DFT results

| compound | space group | system | experiment | method | electron affinity [eV] |
|---|---|---|---|---|---|
| CdCu<sub>2</sub>SiS<sub>2</sub>Se<sub>2</sub>(1 1 0) surface | Fmm2, No. 42 | thickness t = 11.1 Å | - | HISS | 4.73 |
| Pt<sub>2</sub>HfO<sub>6</sub>(10-11) surface | P-31m, No. 162 | thickness t = 12.5 Å | - | vdW-DF3-opt2 | 6.03 |
| Ba3In2As4 | C2/m | (110) surface, 12.5 Å film | - | DFT (PBEsol) | 3.10 |
| GaZn<sub>2</sub>AgS<sub>4</sub> | - | (100)-oriented slab, film thickness ca. 11 Å, Miller indices {110} in the underlying tetragonal lattice, O substitution at the outermost S positions | - | HISS+SOC | 4.15 |
| ordered GeS<sub>0.5</sub>Se<sub>0.25</sub>Te<sub>0.25</sub>(11-20) surface | R3m, No. 160 | thickness t = 7.8 Å | - | DFT (r2SCAN) | 3.90 |
| BaSiO<sub>3</sub>(0 0 1) surface | P2<sub>1</sub>2<sub>1</sub>2<sub>1</sub>, No. 19 | thickness t = 18.7 Å | - | DFT (r2SCAN) | 0.53 |
| LiSrP | P-6m2 | (11-20) surface, 6.4 Å film | - | hybrid DFT (HSE06) | 2.75 |
| V<sub>2</sub>BiYO<sub>8</sub>(1 0 0) surface | I-4m2, No. 119 | thickness t = 10.8 Å | - | r2SCAN+rVV10 | 4.45 |
| MnMg<sub>4</sub>STe<sub>4</sub>(1 0 0) surface | I-4, No. 82 | thickness t = 14.7 Å | - | hybrid DFT (HSE06) | 3.93 |
| CuLi<sub>3</sub>Cl<sub>4</sub>(11-20) surface | R3m, No. 160 | thickness t = 3.8 Å | - | DFT (PBEsol) | 2.43 |
| InYSe<sub>3</sub>(0 1 0) surface | P2<sub>1</sub>/m, No. 11 | thickness t = 14.5 Å | - | DFT (r2SCAN) | 3.57 |
| IrAsTe(0 0 1) surface | P2<sub>1</sub>3, No. 198 | thickness t = 15.4 Å | - | DFT (r2SCAN) | 4.57 |
| PtSnS<sub>2</sub>Te<sub>2</sub>(1 1 0) surface | Imm2, No. 44 | thickness t = 10.8 Å | - | DFT (r2SCAN) | 4.95 |
| AlInO<sub>3</sub>(11-20) surface | R3c, No. 161 | thickness t = 7.7 Å | - | HISS | 3.80 |
| famatinite-type In<sub>0.25</sub>Ga<sub>0.75</sub>N(1 0 0) surface | - | thickness t = 11.6 Å | - | r2SCAN+rVV10 | 3.94 |
| rutile HfO<sub>2</sub>(0 0 1) surface | - | thickness t = 6.4 Å | HfO2 (phase not stated): electron affinity 2.5 eV | HSE06@PBE | 1.85 |